compound; case; theory; remark; result
bare Ru(0001); "reaction AlMe2(OiPr) → AlMe(OiPr)* + Me* (AlMe2(OiPr) = isopropoxodimethylaluminium) at a full inhibitor layer of butanethiol (bound by BuSH → C4H9S* + ½ H2; 5.7 per nm²), less one molecule per cell,, 1.57 nm² cell"; optB88-vdW//r2SCAN+rVV10; "not checked against measurements; the top may be a constrained point on the way into the layer"; energy of the transition state with respect to the separated reactants -0.52 eV
hydroxylated monoclinic ZrO2(-111) with 4.5 bridging OH nm⁻²; "reaction O-H* + Ru(EtCp)2 → O-Ru(EtCp)* + EtCpH (Ru(EtCp)2 = bis(ethylcyclopentadienyl)ruthenium) at a full inhibitor layer of (dimethylamino)trimethylsilane (bound by SiMe3(NMe2) + H* → SiC3H9* + C2H7N; 3.0 per nm²), less one molecule per cell,, 1.33 nm² surface unit cell"; r2SCAN+rVV10; not checked against measurements; "energy of the transition state with respect to the separated reactants 2.13 eV; energy barrier with respect to the adsorbed state 3.18 eV; increase in TS energy caused by the inhibitor, relative to the uninhibited surface, each at its best site 1.34 eV; reaction energy to the adsorbed products, relative to the separated reactants 1.48 eV; reaction energy between isolated reactants and isolated products 1.15 eV"
amorphous SiO2 with 4.1×10¹⁴ OH/cm²; "reaction Ru(tmm)(CO)3 → Ru(tmm)(CO)2* + CO (Ru(tmm)(CO)3 = tricarbonyl(trimethylenemethane)ruthenium) at a full inhibitor layer of (3-aminopropyl)triethoxysilane (bound by APTES + H* → SiC7H18NO2* + C2H6O; 1.4 per nm²), less one molecule per cell,, 1.45 nm² surface unit cell"; ωB97M-V//r2SCAN+rVV10; "not checked against measurements; one patch of a glass that a learned potential made; the slab has a lower form"; "energy of the transition state with respect to the separated reactants 0.96 eV; energy barrier with respect to the adsorbed state 1.76 eV; increase in TS energy caused by the inhibitor, relative to the uninhibited surface, each at its best site 0.12 eV; reaction energy to the adsorbed products, relative to the separated reactants 0.47 eV; reaction energy between isolated reactants and isolated products 0.80 eV"
bare (001) face of TiSi2 in the C54 structure (Strukturbericht notation); "reaction Ru(tmm)(CO)3 → Ru(tmm)(CO)2* + CO* (Ru(tmm)(CO)3 = tricarbonyl(trimethylenemethane)ruthenium) at a full inhibitor layer of trimethoxy(propyl)silane (bound by Si(nPr)(OMe)3 → SiC5H13O2* + CH3O*; 1.3 per nm²), 1.57 nm² surface unit cell"; rev-vdW-DF2//r2SCAN+rVV10; "not checked against measurements; the inhibitors move aside, over an unknown barrier; the slab has a lower form; the top may be a constrained point on the way into the layer"; "energy of the transition state with respect to the separated reactants -0.33 eV; increase in TS energy caused by the inhibitor, relative to the uninhibited surface, each at its best site 1.93 eV"
hydrogenated amorphous silicon carbonitride (SiCN:H) with 21% H (modelled as Si46N32C26H28); reaction Si-N + NH3 → Si-NH2 + H-N of one molecule with one Si-N bond, at one 1.73 Å bond picked as typical, with the attacked Si bonded to 1 H, 2 N and 1 C, and the leaving N to 3 Si at angles of 123° and 126° to the bond; r2SCAN+rVV10; "barely checked against measurements; the glass is a bond-switching model; this glass's gap and easiest reactions may be those of defects; probably about 0.2 eV too low, to judge by coupled cluster on molecules; the attacked bond doesn't fully break"; saddle-point energy (isolated molecule + pristine glass taken as zero) 2.76 eV
amorphous silicon nitride with 20 at.% incorporated H (SiN:H, simulated as Si44N62H26); reaction Si-N + NH3 → Si-NH2 + H-N of one molecule with one Si-N bond, one 1.78 Å Si-N bond singled out for a low TS, attacked Si center bearing 1 H and 3 N, outgoing N attached to 3 Si with its other bonds 107° and 120° from the one that breaks; rev-vdW-DF2 on r2SCAN+rVV10 geometries; "barely checked against measurements; the glass is a bond-switching model; probably about 0.2 eV too low, to judge by coupled cluster on molecules"; "saddle-point energy (isolated molecule + pristine glass taken as zero) 0.35 eV; activation energy E_a from the lowest-energy pre-reaction state at the bond 0.08 eV"
amorphous HfO2 with 6.7×10¹⁴ OH/cm²; "reaction Hf(NMe2)4 → HfC8H24N4(H)* (in which the surface's O-H bond parts, with what it took from the surface in brackets; Hf(NMe2)4 = tetrakis(dimethylamido)hafnium) at a full inhibitor layer of (diethylamino)trimethylsilane (bound by SiMe3(NEt2) + H* → SiC3H9* + C4H11N; 2.5 per nm²), 1.19 nm² surface unit cell"; r2SCAN+rVV10; "not checked against measurements; one patch of a glass that a learned potential made"; "energy of the transition state with respect to the separated reactants -0.55 eV; energy barrier with respect to the adsorbed state 0.33 eV; increase in TS energy caused by the inhibitor, relative to the uninhibited surface, each at its best site 1.90 eV"
amorphous SrTiO3; reaction Ti-O + H2O → Ti-OH + H-O of one molecule with one Ti-O bond, at one 1.8 Å bond picked for a low transition state, with the attacked Ti bonded to 5 O, and the leaving O to 1 Ti and 3 Sr at angles of 100°, 100° and 106° to the bond; rev-vdW-DF2 on r2SCAN+rVV10 geometries; "barely checked against measurements; a learned potential made the glass; other bonds change too; probably about 0.2 eV too low, to judge by coupled cluster on molecules; the search is unsure in glasses with a metal; the attacked bond doesn't fully break; a higher saddle may lie on the way"; saddle-point energy (isolated molecule + pristine glass taken as zero) -0.36 eV
amorphous Al2O3 with 7.2×10¹⁴ OH/cm²; reaction Ru(cymene)(chd) → Ru(cymene)* + chd (Ru(cymene)(chd) = (1,3-cyclohexadiene)(p-cymene)ruthenium), 1.11 nm² surface unit cell; optB88-vdW//r2SCAN+rVV10; "r2SCAN+rVV10 missed its lab check on barriers; a lower path may exist; crowded by its periodic images; one patch of a glass that a learned potential made; the products lie above the transition state; the saddle may be that of another motion; the slab has a lower form"; energy of the transition state with respect to the separated reactants -0.13 eV
borosilicate glass (Si30B8O72 model, Si:B = 15:4); reaction B-O + NH3 → B-NH2 + H-O of one molecule with one B-O bond, local environment of one typical 1.36 Å bond: 3 O around the attacked B, 1 B and 1 Si around the departing O, with a 143° bond angle at the latter; rev-vdW-DF2 on r2SCAN+rVV10 geometries; "barely checked against measurements; the glass is a bond-switching model; probably about 0.2 eV too low, to judge by coupled cluster on molecules"; "saddle-point energy (isolated molecule + pristine glass taken as zero) 0.69 eV; activation energy E_a from the lowest-energy pre-reaction state at the bond 1.55 eV"
a-Si3N4 surface bearing 4.3 NH2 groups and 4.3 NH groups per nm²; "reaction [C2F3O2]* + HfCl4 → Cl* + [C2F3O2]HfCl3 at a full inhibitor layer of CF3COOH (bound by CF3COOH + NH2* → C2O2F3* + NH3; 3.4 per nm²), 1.16 nm² surface unit cell"; ωB97M-V//r2SCAN+rVV10; "not checked against measurements; its edge-sharing tetrahedra may be unusually reactive; one patch of a glass that a learned potential made; the slab has a lower form"; "energy of the transition state with respect to the separated reactants 0.80 eV; energy barrier with respect to the adsorbed state 2.03 eV; reaction energy to the adsorbed products, relative to the separated reactants -0.23 eV; reaction energy between isolated reactants and isolated products 0.40 eV"
InGaZnO4 in the amorphous state; reaction Ga-O + H2 → Ga-H + H-O of one molecule with one Ga-O bond, at one 2.13 Å bond picked for a low transition state, with the attacked Ga bonded to 5 O, and the leaving O to 2 Zn, 1 In and 1 Ga at angles of 93°, 121° and 129° to the bond; PBE0-D3(BJ) on r2SCAN+rVV10 geometries; "barely checked against measurements; a learned potential made the glass; probably about 0.2 eV too low, to judge by coupled cluster on molecules; the search is unsure in glasses with a metal; reducing the cations instead may be far more favourable"; "saddle-point energy (isolated molecule + pristine glass taken as zero) 1.05 eV; activation energy E_a from the lowest-energy pre-reaction state at the bond 0.54 eV"
Cu2O(100) model of the Cu native oxide, with 5.6 bridging OH sites per nm²; reaction O-H* + Ru(EtCp)(dmpd) → O-Ru(dmpd)* + EtCpH (Ru(EtCp)(dmpd) = (2,4-dimethylpentadienyl)(ethylcyclopentadienyl)ruthenium), 1.43 nm² surface unit cell; rev-vdW-DF2//r2SCAN+rVV10; "r2SCAN+rVV10 missed its lab check on barriers; a higher saddle may lie on the way"; energy of the transition state with respect to the separated reactants 0.99 eV
Si27C18O45H54 model of porous organosilicate glass (SiCOH) with two methyls for every three silicon atoms; reaction Si-CH3 + HCl → Si-Cl + CH4 of one molecule with one Si-CH3 bond, lowest among the bonds of this kind examined; rev-vdW-DF2 on r2SCAN+rVV10 geometries; "barely checked against measurements; the glass is a bond-switching model; probably about 0.2 eV too low, to judge by coupled cluster on molecules"; saddle-point energy (isolated molecule + pristine glass taken as zero) 1.43 eV
hydrogenated amorphous silicon carbon nitride (SiCN:H) with 39 at.% H (model composition Si36N22C28H54); reaction Si-H + NH3 → Si-NH2 + H2 of one molecule with one Si-H bond, one site selected as typical, initial bond length 1.49 Å, attacked Si linked to 2 H and 2 C, leaving-group H to 1 Si; PBE0-D3(BJ) on r2SCAN+rVV10 geometries; "barely checked against measurements; the glass is a bond-switching model; probably about 0.2 eV too low, to judge by coupled cluster on molecules; includes a lasting rearrangement of the glass"; saddle-point energy (isolated molecule + pristine glass taken as zero) 1.67 eV
clean copper (111) surface; "reaction [C4H8S]H* + RuO4 → [C4H8S]ORuO2(OH)* at a full inhibitor layer of butanethiol (bound by BuSH → C4H9S* + ½ H2; 6.1 per nm²), 1.48 nm² surface unit cell"; r2SCAN+rVV10; "not checked against measurements; an unconfirmed saddle"; energy of the transition state with respect to the separated reactants 0.41 eV
amorphous Zn2SiO4; reaction Si-O + H2O → Si-OH + H-O of one molecule with one Si-O bond, at one 1.62 Å bond picked as typical, with the attacked Si bonded to 4 O, and the leaving O to 1 Si and 2 Zn at angles of 120° and 141° to the bond; r2SCAN+rVV10; "barely checked against measurements; a learned potential made the glass; other bonds change too; probably about 0.2 eV too low, to judge by coupled cluster on molecules; the search is unsure in glasses with a metal; the highest of 2 saddles; the attacked bond doesn't fully break"; saddle-point energy (isolated molecule + pristine glass taken as zero) 0.66 eV
amorphous SiBCN with 8% H (modelled as Si28B24N54C8H10); reaction Si-C + H2O → Si-OH + H-C of one molecule with one Si-C bond, at one 1.9 Å bond picked as typical, with the attacked Si bonded to 2 N and 2 C, and the leaving C to 2 B and 2 Si at angles of 95°, 115° and 130° to the bond; r2SCAN on r2SCAN+rVV10 geometries; "barely checked against measurements; the glass is a bond-switching model; other bonds change too; this glass's gap and easiest reactions may be those of defects; probably about 0.2 eV too low, to judge by coupled cluster on molecules; the attacked bond doesn't fully break"; "saddle-point energy (isolated molecule + pristine glass taken as zero) 2.50 eV; activation energy E_a from the lowest-energy pre-reaction state at the bond 2.57 eV"
(2×1) Si(100) with Cl on every dimer atom, one each; "etch step Cl(g) → Cl (on its neighbour Si), with the surface's Ge-Si (the named bond) parted (the first reaction of Cl• near the Ge-Si dimer bond of (*Si)2(*SiCl)GeCl; Ge in place of the reacting Si atom), surface unit cell of 1.18 nm²"; rev-vdW-DF2//r2SCAN+rVV10; "r2SCAN+rVV10 missed its lab check on barriers; another bond may react more easily; its electronic state is in doubt; semilocal DFT tends to lower or remove radicals' barriers; the etchant has already bound at the start; the path was followed in a higher electronic state; the saddle may be that of another motion; without the halogen atom's spin-orbit coupling"; E_TS − E_separated reactants -1.25 eV
clean tungsten (110) surface; "reaction [C4H7O]* + Hf(OtBu)4 → OtBu* + [C4H7O]Hf(OtBu)3* (Hf(OtBu)4 = tetrakis(tert-butoxo)hafnium) at a full inhibitor layer of butanal (bound by butanal → C4H7O* + ½ H2; 4.0 per nm²), 1.48 nm² surface unit cell"; optB88-vdW//r2SCAN+rVV10; "not checked against measurements; from a constrained structure, not a true saddle"; "energy of the transition state with respect to the separated reactants 3.86 eV; energy barrier with respect to the adsorbed state 4.90 eV"
amorphous TiO2 with 4.1×10¹⁴ OH/cm²; "reaction O-H* + Hf(NMe2)4 → O-Hf(NMe2)3* + HNMe2 (Hf(NMe2)4 = tetrakis(dimethylamido)hafnium) at a full inhibitor layer of aniline (bound by aniline + OH* → C6H6N* + H2O; 2.7 per nm²), 1.46 nm² surface unit cell"; r2SCAN+rVV10; "not checked against measurements; one patch of a glass that a learned potential made"; "energy of the transition state with respect to the separated reactants -1.28 eV; energy barrier with respect to the adsorbed state 1.03 eV; increase in TS energy caused by the inhibitor, relative to the uninhibited surface, each at its best site 0.91 eV"
AlN(0001), with NH2 on three in four of the top Al atoms and NH3 on the rest; reaction Ru(acac)2(CO)2 → Ru(acac)2(CO)* + CO (Ru(acac)2(CO)2 = bis(acetylacetonato)dicarbonylruthenium), 1.00 nm² cell; r2SCAN+rVV10; "this method missed its lab check on barriers; the polar slab has an unscreened field"; energy of the transition state with respect to the separated reactants 1.36 eV
fluorosilicate glass (SiOF) with 7% F (modelled as Si36F8O68); reaction Si-F + NH3 → Si-NH2 + HF of one molecule with one Si-F bond, at one 1.58 Å bond picked for a low product, with the attacked Si bonded to 1 F and 3 O, and the leaving F to 1 Si; r2SCAN+rVV10; "barely checked against measurements; the glass is a bond-switching model; probably about 0.2 eV too low, to judge by coupled cluster on molecules"; "saddle-point energy (isolated molecule + pristine glass taken as zero) 0.60 eV; activation energy E_a from the lowest-energy pre-reaction state at the bond 0.96 eV"
Si2N2O in the amorphous state; reaction Si-N + NH3 → Si-NH2 + H-N of one molecule with one Si-N bond, lowest among the bonds of this kind examined; r2SCAN on r2SCAN+rVV10 geometries; "barely checked against measurements; a learned potential made the glass; probably about 0.2 eV too low, to judge by coupled cluster on molecules"; saddle-point energy (isolated molecule + pristine glass taken as zero) 0.33 eV